Calculated properties

the aqueous cleavage of the Ti-O bond of Ti(OH)3-OTi(OH)3 (a cluster model of TiO2) by OH⁻, 2 further explicit waters, etchant at 1 mol/L, hydrolysis
functional: PBE0-D3(BJ)/SMD//B3LYP-D4
remark: this method missed its lab check; the change with temperature is unreliable; the metal has fewer neighbors than in many solids, so may react far more easily than its film; the metal may hold too few waters; ωB97M-V's barriers on metals are below measured ones; forms with a further bridge, which can be much lower, were left out
log10 of the per-bond transition state theory rate in s⁻¹ at 80 °C in 1 M etchant: 6.4

alpha-quartz GeO2, Mg incorporated on the Ge sublattice, spin state with total moment 0 μB for defect charge 0 and 1 μB for defect charge -1, metastable form of the defect at charge -1
functional: HISS
remark: it has rearranged away from the named sites; from an extrapolated curve; such values missed their lab check
reorganisation energy λ for q = -1, starting at the q = 0 equilibrium geometry: 2.39 eV

amorphous HfO2 with 6.7 F per nm², C atom (bonded to 3 H and C) of intact adsorbed EtSH, coverage 0.84 per nm²
functional: r2SCAN ΔSCF on r2SCAN+rVV10 geometries
remark: not checked against measurements; one small patch, and a learned potential made the glass; the surface is metastable, as it has a lower form
C 1s CLS (reference: C bonded to 3 H and C in gas-phase C2H5SH): -0.29 eV
initial-state part of the C 1s shift (relative to C bonded to 3 H and C in gaseous EtSH): 0.67 eV
final-state (screening) part of the C 1s shift (relative to C bonded to 3 H and C in gaseous EtSH): -0.96 eV

a single Bi adatom on Al(111)
functional: GGA-PBEsol
remark: the same calculation in r2SCAN+rVV10 missed its lab check on metal adatoms
atomic adsorption energy with respect to the isolated atom (negative means binding): -3.237 eV